{"formula": "MgPd2Sn", "sg": "Fm-3m", "xc": "r²SCAN, for the best-conducting or the mean polarisation", "energy of the first plasmon for the polarisation of highest conductivity or averaged over polarisations [eV]": 2.26}
{"formula": "Sr3PbN", "sg": "Pm-3m", "xc": "r²SCAN, for the best-conducting or the mean polarisation", "energy of the first plasmon for the polarisation of highest conductivity or averaged over polarisations [eV]": 1.63}
{"formula": "orthorhombic Nb8 Pd1", "sg": "Fmmm", "case": "wavelength: 633, thickness: 10", "xc": "r²SCAN+rVV10, for the best-conducting or the mean polarisation", "energy of the first plasmon for the polarisation of highest conductivity or averaged over polarisations [eV]": 10.92}
{"formula": "hexagonal Al1 Zn1", "sg": "P6_3/mmc", "xc": "r²SCAN, for the best-conducting or the mean polarisation", "energy of the first plasmon for the polarisation of highest conductivity or averaged over polarisations [eV]": 15.21}
{"formula": "Ca2PtIn", "sg": "Fm-3m", "xc": "r²SCAN, for the best-conducting or the mean polarisation", "energy of the first plasmon for the polarisation of highest conductivity or averaged over polarisations [eV]": 10.92}
{"formula": "cubic Au2 Mg1 Y1", "sg": "Fm-3m", "case": "wavelength: 633, thickness: 10", "xc": "PBE, for the best-conducting or the mean polarisation", "energy of the first plasmon for the polarisation of highest conductivity or averaged over polarisations [eV]": 11.12}
{"formula": "rhombohedral Li1 Sb2 Sn1", "sg": "R-3m", "xc": "r²SCAN, for the best-conducting or the mean polarisation", "energy of the first plasmon for the polarisation of highest conductivity or averaged over polarisations [eV]": 14.69}
{"formula": "hexagonal B1 Na1 Pt1", "sg": "P-6m2", "case": "wavelength: 633, thickness: 10", "xc": "PBEsol, for the best-conducting or the mean polarisation", "energy of the first plasmon for the polarisation of highest conductivity or averaged over polarisations [eV]": 2.05}
{"formula": "Zr2PTe2", "sg": "R-3m", "xc": "r²SCAN+rVV10, for the best-conducting or the mean polarisation", "remark": "above a zero of ε1 at 1.35 eV that is too damped to count", "energy of the first plasmon for the polarisation of highest conductivity or averaged over polarisations [eV]": 18.03}
{"formula": "tetragonal Ba1 P2 Pd2", "sg": "P4/mmm", "xc": "r²SCAN+rVV10, for the best-conducting or the mean polarisation", "remark": "above a zero of ε1 at 1.91 eV that is too damped to count", "energy of the first plasmon for the polarisation of highest conductivity or averaged over polarisations [eV]": 12.69}
{"formula": "B1 TiC", "xc": "r²SCAN, for the best-conducting or the mean polarisation", "remark": "above a zero of ε1 at 0.77 eV that is too damped to count", "energy of the first plasmon for the polarisation of highest conductivity or averaged over polarisations [eV]": 11.97}
{"formula": "tetragonal Ba1 P2 Pt2", "sg": "P4/mmm", "xc": "r²SCAN+rVV10, for the best-conducting or the mean polarisation", "remark": "above a zero of ε1 at 1.89 eV that is too damped to count", "energy of the first plasmon for the polarisation of highest conductivity or averaged over polarisations [eV]": 13.10}
{"formula": "tetragonal Ca1 Cd2 Ge2", "sg": "I4/mmm", "xc": "r²SCAN, for the best-conducting or the mean polarisation", "energy of the first plasmon for the polarisation of highest conductivity or averaged over polarisations [eV]": 11.07}
{"formula": "rhombohedral As2 Au1 Cd4 K1", "sg": "R-3m", "case": "wavelength: 633, thickness: 10", "xc": "r²SCAN, for the best-conducting or the mean polarisation", "energy of the first plasmon for the polarisation of highest conductivity or averaged over polarisations [eV]": 9.01, "photon energy at which the interband ε2 reaches 1 for the best-conducting or the mean polarization [eV]": 0.50}
{"formula": "ScNi4Au", "sg": "F-43m", "xc": "r²SCAN, for the best-conducting or the mean polarisation", "energy of the first plasmon for the polarisation of highest conductivity or averaged over polarisations [eV]": 10.78}
{"formula": "tetragonal Mo1 Nb2 Sn1", "sg": "P4_2/mmc", "xc": "r²SCAN, for the best-conducting or the mean polarisation", "energy of the first plasmon for the polarisation of highest conductivity or averaged over polarisations [eV]": 20.27}